{"formula": "amorphous SiO2 with 4.1 OH per nm²", "case": "band of the rock of CH3 bonded to Si (mixed with the antisymmetric Si-C stretch of CH3 bonded to Si; the 3rd highest in wavenumber of 3 such; one mode per cell) at the reacting site after the step O-H* + SiMe3(OMe) → O-SiMe2(OMe)* + CH4, 1.5 nm² cell", "xc": "r2SCAN+rVV10", "remark": "not checked against measurements; one small patch, and a learned potential made the glass; the product may have lower forms", "infrared intensity (per cell, field normal to the surface) [km/mol]": 3.0}
{"formula": "Ru(0001)/amorphous SiO2/Ru(0001) with an excess of 1.1 O atoms nm⁻²", "case": "Ru atom (bonded to 1 Si at 2.50 Å and 11 Ru at 2.61 to 2.76 Å; bonded to the added Si; 2.1 Å into the electrode from the electrode's outer plane) at Si on Ru's site (in the electrode's outer plane) in a stack", "xc": "LAK ΔSCF on r2SCAN geometries", "remark": "atoms' shifts narrowly missed their lab check; one small model of the interface", "difference of the Ru 3d binding energy from that of gaseous RuO4 (the solid's counted from the Fermi level, and the gas's from the vacuum level) [eV]": -15.36, "core-level Ru 3d binding-energy shift (relative to the mean line inside the electrode without the defect) [eV]": -0.14}
{"formula": "non-crystalline In-Zn oxide of metal composition In:Zn = 1:1", "case": "Zn atom (bonded to 3 O; to 4 O without the defect; 1.70 Å from the defect) at an O vacancy holding one H (charge -1; as H on metal; the missing O was bonded to 1 In and 2 Zn; nearest metals Zn at 1.7 Å, In at 1.9 Å, Zn at 2.0 Å, Zn at 3.1 Å and Zn at 3.4 Å)", "xc": "LAK on r2SCAN geometries", "remark": "such values missed their lab check; a learned potential made the glass; it may ionize in a larger cell; metals trap two of the electrons, and in HSE06 such forms are almost never as stable as charge +1", "quadrupole coupling C_Q of ⁶⁷Zn [MHz]": 20.5}
{"formula": "hydroxylated monoclinic ZrO2(-111), with 4.5 bridging OH per nm²", "case": "surface Zr atom (bonded to 6 O, and to N of the adsorbate; 1.6 Å below the adsorbate-free surface's top heavy atom) beside intact adsorbed imidazole, coverage 0.75 per nm²", "xc": "HSE06 ΔSCF on r2SCAN+rVV10 geometries", "remark": "its lab check passed, but had no case like this; less sure for a transition metal in a compound", "core-level Zr 3d5/2 binding-energy shift (relative to the substrate's own line) [eV]": -0.29}
{"formula": "a Ge vacancy near the interface of SiO2 on Si0.75Ge0.25(110) strained to Si", "case": "2.6 Å into the Si0.75Ge0.25 from interface 2, at a site bonded to 4 Si, Fermi level at the VBM of Si0.75Ge0.25, against Ge", "xc": "DFT-HSE06", "remark": "one site in one model; includes a wider rearrangement of the stack; the defect moves or rebonds away from this site; not converged with the cell's size; not checked against measurements", "formation energy (charge 0) [eV]": 3.50}
{"formula": "HfF4(100) surface", "case": "ligand transfer F* + Al(C2H5)3 → C2H5* + AlF(C2H5)2, which hands C2H5 to a top Hf atom (originally bonded to 6 F), lateral cell area of 1.52 nm²", "xc": "rev-vdW-DF2//r2SCAN+rVV10", "remark": "r2SCAN+rVV10 missed its lab check on barriers; a higher saddle may lie on the way", "activation barrier (from the adsorbed state) [eV]": 0.21, "transition-state energy (relative to the separated reactants) [eV]": -1.12, "reverse barrier (from an intermediate) [eV]": 0.45, "overall barrier (largest rise from any state to a later one, desorption included) [eV]": 1.72}
{"formula": "a Ga dangling bond (backed by three N) with added H near the interface of Si3N4 on GaN(1-100)", "case": "0.6 Å into the GaN from interface 1", "xc": "DFT-HSE06", "remark": "one site in one model", "net spin moment (charge state 0) [μB]": 0.00}
{"formula": "amorphous In-Zn oxide (In:Zn = 1:2)", "case": "O atom (bonded to 2 In and 2 Zn; 2.45 Å from the defect) at an O vacancy with one H 2.9 Å away (charge -1; as H on metal; the missing O was bonded to 1 In and 3 Zn; the metals nearest to the vacant site are Zn at 1.5 Å, Zn at 1.6 Å, Zn at 1.9 Å, In at 2.7 Å and In at 2.9 Å)", "xc": "HSE06 on r2SCAN geometries", "remark": "such values missed their lab check; a learned potential made the glass; metals trap two of the electrons, and in HSE06 such forms are almost never as stable as charge +1", "quadrupole coupling C_Q of ¹⁷O [MHz]": 2.88}
{"formula": "Pca2₁ ZrO2 with 12.5% Ti on the cation sites", "case": "(001) thin film, in-plane biaxial strain 0%, one Zr28Ti4O64 quasirandom supercell, homogeneous ferroelectric switching along the Pbcm path in which O²⁻ penetrates the cation planes", "xc": "DFT (LDA)", "remark": "the same calculation in r2SCAN+rVV10 missed its lab check; real films switch at far lower fields", "intrinsic coercive field from the path's steepest slope (forward) [MV/cm]": 13.0, "intrinsic coercive field from the path's steepest slope (backward) [MV/cm]": 13.0}
{"formula": "clean Ge(111)-2×2 adatom surface", "case": "reaction SnCl4(g) → SnCl3* + Cl* (dissociative adsorption; SnCl3 goes to the Ge rest atom and Cl to the Ge adatom) at an adatom and the nearest rest atom (bare Ge and bare Ge), 1.66 nm² slab cell", "xc": "r2SCAN+rVV10", "remark": "this method missed its lab check on barriers", "activation barrier (from the adsorbed state) [eV]": 0.04, "transition-state energy (relative to the separated reactants) [eV]": -1.18, "reverse barrier [eV]": 0.86}
{"formula": "stibnite (Sb2S3)", "case": "substitutional nitrogen on the sulfur site, substitutional on Wyckoff letter c (multiplicity 4), antimony coordination number 3, mean neighbour distance 2.75 Å", "xc": "r2SCAN+rVV10 with HSE06 band edges", "remark": "a charge may not be stable; this method missed its lab check", "transition level above valence band (+4/-1) [eV]": 0.50, "transition level below conduction band (+4/-1) [eV]": 1.33}
{"formula": "SiC", "sg": "F-43m", "case": "Nb_Si at the perfect screw dislocation, Burgers vector 1/2⟨110⟩, line along ⟨110⟩, core structure: glide set, reconstructed with a double period, one defect per 12.3 Å of line", "xc": "DFT-r2SCAN", "distance from Nb to its nearest atom (in the bulk, charge +1) [Å]": 2.02, "Löwdin charge of Nb (in the bulk, charge +1) [e]": 1.21}
{"formula": "initially adsorbate-free Al(110) slab with F added at an areal density of 6.7 nm⁻²", "case": "recoil ejection of AlF from the surface, AlF launched as a whole along the outward normal, its Al having 4 bonds to surface F and lying 1.64 Å below the outermost atom, 0.90 nm² surface cell, T = 0 K", "xc": "DFT-r2SCAN", "mean length of its Al-F bonds to the surface (before the kick) [Å]": 1.82, "Al-F bond length within the group (before the kick) [Å]": 1.64, "total Bader charge of the group (before the kick) [e]": 1.69, "Bader charge of the kicked Al (before the kick) [e]": 2.53, "mean Bader charge of the F bonded to it (before the kick) [e]": -0.92}
{"formula": "cyclo[CH(SiCl2)CHCHCHCH] adsorbed on Si/Ti-terminated Ti5Si3(0001)", "xc": "rev-vdW-DF2", "remark": "the program warned about an electronic state; some starts fell apart, so it may be short-lived", "net Bader charge on the adsorbate [e]": -1.91, "work function change on adsorption (one adsorbate per 1.44 nm²) [eV]": -0.28, "highest harmonic wavenumber of the adsorbate [cm-1]": 3120}
{"formula": "first transition state in the aqueous cleavage of the Si-O bond of Si(CF3)(OH)2-OSiH3 (a cluster model of a low-k film or a silane's monolayer) by water", "case": "3 further explicit waters, in pure water, associative path; at this point: Si-O forms", "xc": "ωB97M-V/SMD//B3LYP-D4", "Si-O Wiberg bond order (bond to the leaving group)": 0.70, "intrinsic atomic orbital charge on the central Si [e]": 1.76, "intrinsic atomic orbital charge on the leaving O [e]": -1.02, "Si-O Wiberg bond order (forming bond)": 0.19}
{"formula": "Hf", "sg": "P63/mmc", "case": "(11-20) surface plane, slab t = 16.0 Å, (1×1) relaxed, layer spacing at cut d = 1.60 Å, Hf site 1.49 Å below top atom", "xc": "DFT-r2SCAN", "remark": "r2SCAN probably overstates the clean faces' magnetism", "outward displacement from the bulk site [Å]": -0.04, "lateral displacement from the bulk site [Å]": 0.04, "Bader charge [e]": 0.15, "shortest Hf-Hf distance [Å]": 2.986}
{"formula": "Ga2O3 with an amorphous structure", "case": "O atom (bonded to 3 Ga; 3.77 Å from the defect) at an O vacancy holding two H (charge +2; as one H on metal and a hydroxyl; the missing O was bonded to 3 Ga; nearest metals Ga at 1.8 Å, Ga at 1.8 Å, Ga at 2.3 Å, Ga at 2.9 Å and Ga at 3.3 Å)", "xc": "DFT-r2SCAN", "remark": "such values missed their lab check; a learned potential made the glass", "quadrupole coupling C_Q of ¹⁷O [MHz]": 4.66, "field-gradient asymmetry η": 0.63}
{"formula": "bare monoclinic HfO2(-111)", "case": "N atom (in C6H18N3Sn; bonded to 2 C and Sn) of the adsorbed product of the step Sn(NMe2)4 → Sn(NMe2)3* + NMe2*, coverage 0.76 per nm²", "xc": "PBEsol ΔSCF on r2SCAN+rVV10 geometries", "remark": "its lab check passed, but had no case like this; the product may have lower forms", "core-level N 1s binding energy (from the vacuum level of the adsorbate-free surface, calibrated to one measured line) [eV]": 403.57}
{"formula": "W2C", "sg": "P-31m", "case": "nitrogen interstitial migration, kick-out ground state (N substituting for C, the C ejected), highest-energy transition state for 2D diffusion within the (001) plane, 4 W neighbours of N", "xc": "DFT-r2SCAN", "shortest N-W distance [Å]": 1.93, "distance of N from the nearest ideal W site [Å]": 1.50, "length of N's hop [Å]": 0.78}
{"formula": "amorphous phase of In-Ga-Zn-O with 3:2:1 cation stoichiometry", "case": "Zn atom (with a share of the trapped electrons; neighbours O at 1.94, 2.00 and 2.19 Å; nearest metal Ga at 2.53 Å; 1.48 Å from the defect) at an O vacancy (charge 0; the missing O was bonded to 1 In, 1 Ga and 1 Zn; nearest metals Zn at 1.5 Å, Ga at 1.7 Å, In at 2.5 Å, In at 3.1 Å and Ga at 3.4 Å)", "xc": "LAK ΔSCF on r2SCAN geometries", "remark": "not checked against measurements; a learned potential made the glass", "core-level Zn 2p binding-energy shift (relative to its element's mean in the defect-free film) [eV]": 0.27}
{"formula": "wurtzite AlN", "sg": "P63mc", "case": "Sc on Al's site next to a vacancy of Al, charge 0, spin 3/2, about Cs symmetry, nucleus: Al with 4 N at 1.88 to 1.89 Å, 1.89 Å from the atom with the most spin, mean of 2 alike", "xc": "PBEsol on HSE06 geometries", "remark": "the isotropic part lacks core polarization", "isotropic ²⁷Al hyperfine coupling a [MHz]": -6.42, "axial ²⁷Al hyperfine coupling b (A∥ = a + 2b) [MHz]": 0.43}
{"formula": "elementary step Rh(acac)3(ads) → Rh(CH3C(O)CHC(CH2)O)(acac)2(ads) + H(ads) on H-precovered Rh(211) (10.1 H/nm²)", "case": "1.78 nm² cell, acac: acetylacetonate", "xc": "rev-vdW-DF2", "remark": "this method missed its lab check on clean surfaces' barriers", "activation barrier from the adsorbed reactant [eV]": 0.63, "energy of the transition state less that on the clean surface, both relative to the gas [eV]": 0.91}
{"formula": "alpha-GaN", "case": "substitutional iron on the gallium site next to substitutional lithium on the gallium site, charge -2, Cs symmetry, local vibrational mode: the 9th highest of 9, in a phonon gap", "xc": "DFT-r2SCAN", "remark": "its lab check passed, but had no case like this", "isotope shift of the harmonic wavenumber (⁶Li in place of ⁷Li at the defect's Li) [cm-1]": 10.0, "isotope shift of the harmonic wavenumber (¹⁵N in place of ¹⁴N at an N 2.03 Å from the defect's Li) [cm-1]": -2.7}
{"formula": "Y at the (10-12)[1-210] symmetric tilt grain boundary of hcp Ru", "case": "areal solute density 1/0.69 nm⁻²", "xc": "DFT-r2SCAN", "remark": "not checked against measurements", "free-surface segregation energy from a substitutional site in bulk Ru (negative if bound) (solute at its most stable site on either fracture surface) [eV]": -3.99}
{"formula": "Zr substitutional at the Pt site of freestanding single-layer 1T-PtSe2", "xc": "r2SCAN+rVV10", "remark": "a lower bound, as the guest's own compounds aren't counted; not checked against measurements", "formation energy when neutral (Pt-rich, with Zr from hcp Zr) [eV]": -2.85, "formation energy when neutral (Se-rich, with Zr from hcp Zr) [eV]": -3.91}
{"formula": "non-crystalline In-Ga oxide of metal composition In:Ga = 1:5", "case": "O atom (of a hydroxyl; neighbours Ga at 1.88 Å (which has 5 O), Ga at 1.95 Å (4 O); H at 0.993 Å; 0.99 Å from the defect) at an O vacancy with two H 4.0 and 5.8 Å away (charge +2; as one H on metal and a hydroxyl; the missing O was bonded to 3 Ga; the metals nearest to the vacant site are Ga at 2.1 Å, Ga at 2.2 Å, Ga at 2.6 Å, Ga at 2.8 Å and Ga at 3.0 Å)", "xc": "DFT-r2SCAN", "remark": "not checked against measurements; a learned potential made the glass; includes a lasting rearrangement of the glass; without the cell's charged background, about 0.2 eV higher per unit of positive charge; with the core hole its sign may differ", "initial-state O 1s binding-energy shift (relative to its element's mean in the defect-free film) [eV]": 0.44, "initial-state O 1s binding-energy shift (relative to the same atom without the defect) [eV]": -0.28}
{"formula": "β-Si3N4", "sg": "P63/m", "case": "substitutional technetium on the silicon site, net magnetization 2 μB (q = +1), 1 μB (q = 0)", "xc": "r2SCAN + one-dimensional multiphonon theory with HSE06 coupling", "remark": "such values missed their lab check badly, and real capture can be far faster", "direct multiphonon capture cross-section at 300 K (hole capture at charge 0) [cm²]": 9.8e-18}
{"formula": "rocksalt TiN", "case": "titanium-vacancy-assisted migration of titanium-site manganese, path: the lowest for long-range travel", "xc": "DFT-PBEsol", "remark": "a rival form or path lies close; not checked against measurements", "lowest principal value of the saddle's elastic dipole less the ground state's orientation average (positive if it expands the crystal) [eV]": 4.7, "middle principal value of the saddle's elastic dipole less the ground state's orientation average (positive if it expands the crystal) [eV]": 14.4, "highest principal value of the saddle's elastic dipole less the ground state's orientation average (positive if it expands the crystal) [eV]": 21.9}
{"formula": "homogeneous gas-phase protolytic reaction between Ta(CH3)2Cl3 and HCl producing Ta(CH3)Cl4 and CH4", "xc": "transition-state theory with Eckart tunneling on r2SCAN-D4//ωB97X-D3(BJ)", "remark": "the same calculation in ωB97M-V missed its lab check on rates", "log10 of the rate constant in cm³ molecule⁻¹ s⁻¹ (100 °C, high-pressure limit)": -16.6, "log10 of the rate constant in cm³ molecule⁻¹ s⁻¹ (200 °C, high-pressure limit)": -15.9, "log10 of the rate constant in cm³ molecule⁻¹ s⁻¹ (300 °C, high-pressure limit)": -15.5, "log10 of the rate constant in cm³ molecule⁻¹ s⁻¹ (400 °C, high-pressure limit)": -15.1}
{"formula": "hydroxyl-terminated hexagonal La2O3(0001) with a surface OH density of 10.0 nm⁻²", "case": "reaction O-TaCl4* + H2O → O-TaCl3(OH)* + HCl (co-reactant's ligand exchange; following O-H* + TaCl5 → O-TaCl4* + HCl; the grafted Ta is bonded to two O of the surface; one surface proton has also moved), 1.20 nm² slab cell", "xc": "transition-state theory on RPBE//r2SCAN+rVV10", "remark": "r2SCAN+rVV10 missed its lab check on barriers; a lower path may exist; the saddle may be that of another motion; this method's largest rise lies between other states", "log10 of the rate constant of crossing the barrier in s⁻¹ (from the adsorbed state, 100 °C)": 8.4, "log10 of the rate constant of crossing the barrier in s⁻¹ (from the adsorbed state, 200 °C)": 9.6, "log10 of the rate constant of crossing the barrier in s⁻¹ (from the adsorbed state, 300 °C)": 10.3, "log10 of the rate constant of crossing the barrier in s⁻¹ (from the adsorbed state, 400 °C)": 10.9}
{"formula": "interstitial O near the interface of nitrided SiO2 on Si(110)", "case": "1.9 Å into the Si from interface 1, bonded to 2 Si at charge 0", "xc": "TASK", "remark": "one site in one model; shallow levels aren't counted", "stable charge across the gap of Si [e]": 0.00}
{"formula": "ordered Hf0.5Zr0.5O2", "sg": "Pc", "case": "substitutional cobalt on the hafnium site, polar orthorhombic phase, Hf and Zr in alternate (001) planes, charge -1, spin 2, about C1 symmetry, nucleus: O with 2 Zr at 2.00 to 2.13 Å and 1 Co at 2.01 Å, 2.01 Å from the atom with the most spin", "xc": "DFT-HSE06", "principal ¹⁷O hyperfine value (smallest in size) [MHz]": -9.03, "principal ¹⁷O hyperfine value (middle in size) [MHz]": -10.4, "principal ¹⁷O hyperfine value (largest in size) [MHz]": -24.6, "core-polarization part of the isotropic ¹⁷O hyperfine coupling [MHz]": 3.99}